Calculated properties

CuSbSe (P2_13, no. 198), Sn dopant on a Sb site, 1 out of 8; GGA-PBEsol; ΔE_sub: -0.48 eV
Ga3B2As5 (Imm2, no. 44), neutral As vacancy defect (next to 1 B), 50-atom simulation cell, with respect to the elemental phases; PET-OMat-S (machine-learned potential); E_f: 2.24 eV
InCu3Ag2 (Cm, no. 8); HSE; D(E) averaged from about 0.2 eV below to about 0.2 eV above EF: 0.229 states/eV per atom
Hf3Sn2S2Se8 (P-3m1), Pb substituting for Sn, 1 in 6; HSE06+D3(BJ) (remark: doubtful); calculated max. energy gap near EF: 0.542 eV
InCu3Au4 (Fmmm, no. 69); r²SCAN; cell volume per atom: 15.8 Å^3/atom
InZnAsSe (R3m, no. 160); HSE; cell volume per atom: 26.1 Å^3/atom
Ag2GeS3 (010) (Imm2, no. 44), t_film = 11.6 Å; r²SCAN; surface energy: 0.23 J/m^2
In5CoDy (P4/mmm, no. 123); SOGGA; D(E) averaged from about 0.4 eV below to about 0.4 eV above EF: 0.998 states/eV per atom; spin polarisation in the vicinity of the Fermi level: -59.82 %; largest atomic spin magnetic moment: 4.579 μ_B
MgCdZn2Te4 (P3m1), (11-20) surface, 8.8 Å film; vdW-DF2; CBM depth below vacuum: 4.00 eV
ZnHgCd2Se4 (P-4m2, no. 115); HSE; calculated max. energy gap near EF: 1.102 eV; calculated E_LUMO − E_HOMO: 1.102 eV
Hf4PdCu (P4/mmm); HSE; D(E) averaged from about 0.2 eV below to about 0.2 eV above EF: 0.524 states/eV per atom
Al5Cu2CoRh2 (010) (Amm2, no. 38), t_film = 4.2 Å; r²SCAN (remark: doubtful); electron work function: 4.78 eV
RuTa2Sc (010) (Immm, no. 71), t_film = 9.0 Å; MGGAC; D(E) averaged from about 0.2 eV below to about 0.2 eV above EF: 0.831 states/eV per atom
Ni4TiHf3Si4 (P-43m, no. 215); GGA-PBEsol; polycrystalline P-wave velocity: 5.905 km s⁻¹; transverse wave speed cT in a polycrystalline solid: 3.360 km s⁻¹; θD from elastic constants: 448.7 K
KBS2 (R-3c); GGA-PBEsol; E_form: -0.88 eV per atom
Pd2AgSn (Fm-3m), (110) surface, 6.8 Å film; r²SCAN+SOC; D(E) averaged from about 0.2 eV below to about 0.2 eV above EF: 0.463 states/eV per atom
AlGaNb2O8 (Cm); AM05 (remark: doubtful); CBM effective mass: 1.37 m₀
Al3B3As4Sb2 (P3m1, no. 156), S dopant on an As site (site 2 of 4), 1 out of 12; mBEEF; calculated E_LUMO − E_HOMO: 0.000 eV
Hf2CBi (P6_3/mmc, no. 194); r²SCAN; cell volume per atom: 18.1 Å^3/atom
A15 Nb3Si, Sn dopant on a Nb site, 1 out of 24; HSE; ΔE_sub: 0.20 eV
Ni2UP2 (100) (I4/mmm, no. 139), t_film = 3.7 Å; CHGNet 0.3.0 (machine-learned potential); surface energy: 1.08 J/m^2
pyrochlore Ta2Ca2O7, Sr dopant on a Ca site, 1 out of 8; HSE; calculated max. energy gap near EF: 3.546 eV; calculated E_LUMO − E_HOMO: 3.546 eV
Rb2CdGe (Cmcm), Sn substituting for Ge, 1 in 8; r²SCAN+SOC (remark: doubtful: it includes the strain energy of another functional's geometry); ΔE_sub: -0.32 eV
MoTiSiC3 (P3m1, no. 156), neutral Ti vacancy defect (site 2 of 2), 48-atom simulation cell, with respect to the elemental phases; PET-OMAD-S (machine-learned potential); E_f: 5.34 eV
PtNi2Cu5 (I4/mmm), (100) surface, 3.6 Å film; GGA-PBEsol; net spin moment: 0.14 μ_B/atom
Pd3Ca2Sb4 (I4/mmm, no. 139); r²SCAN; a-axis lattice constant: 4.514 Å; c lattice constant: 41.59 Å
Hf2Ge (101) (I4/mcm, no. 140), t_film = 4.1 Å; GGA-PBEsol; D(E) averaged from about 0.2 eV below to about 0.2 eV above EF: 1.136 states/eV per atom
Cs3IrO4 (I4/mmm), S substituting for O, 1 in 16; HISS; calculated max. energy gap near EF: 1.994 eV; calculated E_LUMO − E_HOMO: 1.994 eV; total spin moment ms of the cell: 8 μ_B; largest atomic spin magnetic moment: 0.858 μ_B
TaRhNi4 (F-43m), neutral Rh vacancy, 24-atom cell, from the pure elements; MACE-MPA-0 (machine-learned potential); E_f: 2.30 eV
AlPd2ScSr (100) (I-4m2, no. 119), t_film = 8.5 Å; HSE (remark: doubtful); D(E) averaged from about 0.2 eV below to about 0.2 eV above EF: 0.601 states/eV per atom
SnBaO3 (Imma, no. 74), Ga dopant on a Sn site, 1 out of 6; GGA-PBEsol; ΔE_sub: 1.55 eV
AgAu3Sn2S4Te2 (P1); GGA-PBEsol; CBM effective mass: 0.24 m₀